## amorphous InGaZnO4 (cooled at 3 K/ps), Ga atom (bonded to 4 O at 1.83 to 1.88 Å), defect-free, quenched sample 2
LAK on r2SCAN geometries results
remark: such values missed their lab check; a learned potential made the glass
⁷¹Ga quadrupolar coupling constant C_Q: 22.8 MHz